BaCu2S2 (space group I4_1/amd, #141), -3% biaxial strain in the (001) plane
functional: hybrid DFT (HSE06)
theoretical bandgap: 2.62 eV
observed: unstrained BaCu2S2 (α, Pnma): band gap = 2.3 eV

Co5Nb (space group Cmmm, #65), on the lattice of NbIr5
functional: DFT (r2SCAN)
lowest zone-center optical phonon frequency (negative if imaginary): 72.37 cm-1

CaGeNiSi2 (space group I4mm, #107)
functional: optB88-vdW
N(E) within ~0.2 eV of E_F: 0.295 states/eV per atom

ordered Cd0.4Zn0.6S0.2Te0.8 (space group R3m, #160)
functional: PET-OMAD-S+D3(BJ) (machine-learned potential)
C44: 3.48 GPa
ν_VRH: 0.408

gamma-InSe (space group R3m), -2.4% uniaxial strain along [11-20], other dimensions held
functional: r²SCANh
theoretical minimum vertical band gap: 1.442 eV
observed: unstrained InSe (rhombohedral, R3m): smallest direct gap = 1.35 eV

LaNiO2 (space group P4/mmm), -2% biaxial strain in the (100) plane
functional: MN15-L
theoretical bandgap: 0.00 eV

BaMgNa2O8V2 (space group P-3, #147)
functional: DFT (PBEsol)
remark: doubtful
directional harmonic mean hole mass ⟨1/m_h*⟩⁻¹: 6.412 m₀

Sr2CdO3 (space group I4/mmm)
functional: DFT (PBEsol)
remark: without LO-TO splitting
maximum zone-center phonon frequency (no LO-TO splitting): 482 cm-1

Ge3PdSr (space group I4mm, #107)
functional: hybrid DFT (HSE06)
E_form: -0.59 eV atom⁻¹

CsNaTe (space group P-6m2, #187)
functional: DFT (PBEsol)
C13: 5.40 GPa
C33: 20.03 GPa
C44: 5.87 GPa
ν_VRH: 0.277
aggregate compressional wave velocity V_P: 2.571 km s⁻¹
aggregate shear-wave velocity V_S: 1.429 km s⁻¹

In2MgO4 (space group P2_1/m, #11)
functional: vdW-DF3-opt2
atomic volume: 13.5 Å3/atom

S3Se3SnW2 (space group Cm, #8), +1.6% biaxial strain in the (001) plane
functional: PET-OMat-S+D3(BJ) (machine-learned potential)
atomic volume: 21.0 Å3/atom

ZrTa3Ge4Te4 (space group I4mm)
functional: SOGGA11
remark: doubtful: it includes the strain energy of another functional's geometry
E_form: -0.51 eV atom⁻¹

BiCd4 (space group P-3m1, #164)
functional: DFT (r2SCAN)
atomic volume: 24.6 Å3/atom

BiCaLi (space group P6_3mc, #186)
functional: DFT (LDA)
theoretical minimum vertical band gap: 1.084 eV

Sr2PtH4 (space group I4/mmm)
functional: DFT (PBEsol)
bulk elastic modulus: 48 GPa